Calculated properties

We ran HSE06 on the point defect Hg_Cd (4-fold site) in orthorhombic Cd2OS (space group Pnma, #62) (1 in 16) and found that its theoretical largest energy gap near the Fermi level is 1.062 eV and its theoretical E_LUMO − E_HOMO is 1.062 eV.

We ran optB88-vdW on the (100) surface of Hf2MoSi2 (space group P4/mbm) (13.2 Å film) (remark: doubtful: it includes the strain energy of another functional's geometry) and found that its surface energy γ is 2.6 J m⁻².

When the point defect Ga_Si in wurtzite-stannite HgCu2SiSe4 (1 in 4) is calculated with WC (remark: doubtful: it includes the strain energy of another functional's geometry), the ΔE_sub is -0.3 eV.

We ran PBE0 on Sc3InAl2N6 (space group Pmmm) and found that its theoretical largest energy gap near the Fermi level is 2.624 eV and its theoretical E_LUMO − E_HOMO is 2.624 eV.

We ran r2SCAN+SOC on a (100)-oriented surface of monoclinic Ag3RbSe2 (space group C2/m, #12) (15.0 Å film) and found that its E_vac − E_VBM is 4.0 eV.

When the point defect Au_i^× in monoclinic Au8Pt4Ca (space group C2/m, #12) (26-atom cell, from the pure elements) is calculated with PBEsol, the formation energy E_f is 1.5 eV.

We ran PBEsol on a (111)-oriented surface of cubic PdRb2F6 (space group Fm-3m, #225) (4.9 Å film) and found that its surface energy γ is 0.1 J m⁻².

When Ir substituting for Pt in L10 CoPt (space group P4/mmm) (6.25% Ir) is calculated with LDA, the mean density of states in a window of roughly ±0.4 eV centred on E_F is 1.310 states/eV per atom, the spin polarization near E_F is -41.27 %, the total spin magnetic moment of the cell is 33.93 μ_B and the maximum atom-resolved spin moment is 1.743 μ_B.

We ran N12-SX on a (11-20)-oriented surface of trigonal CdKSbCl6 (space group P312, #149) (10.3 Å film) and found that its E_vac − E_VBM is 7.5 eV.

When a (100)-oriented surface of orthorhombic InAuPd3 (space group Cmcm, #63) (9.2 Å film) is calculated with HSE06, the mean density of states in a window of roughly ±0.2 eV centred on E_F is 0.340 states/eV per atom.

We ran BEEF-vdW on cubic Bi3Pu4Sb (space group Pm-3m, #221) and found that its ΔH_f is -0.5 eV per atom.

When the point defect Br_S in a sheet of GaSF (1 in 12) is calculated with HSE06, the theoretical largest energy gap near the Fermi level is 4.323 eV and the theoretical E_LUMO − E_HOMO is 0.000 eV.

We ran HSE06 on the point defect V_Te^× (site 2 of 6) in monoclinic Zn3HgCd2Te6 (space group Pm, #6) (24-atom cell, from the pure elements) (remark: doubtful: it includes the strain energy of another functional's geometry) and found that its formation energy E_f is 2.8 eV.

We ran HSE06 on Ga substituting for Zn in CaCu2Zn2 (space group I4/mmm) (1 in 10) and found that its ΔE_sub is -0.4 eV.

We ran PBEsol on tetragonal IrCoTi2As2 (space group P-4m2, #115) and found that its elastic-constant Debye temperature T_D is 400.2 K.

When a (010)-oriented surface of orthorhombic Hg3SeTe2 (space group Imm2, #44) (13.6 Å film) is calculated with LDA (remark: doubtful: it includes the strain energy of another functional's geometry), the surface energy γ is 0.3 J m⁻².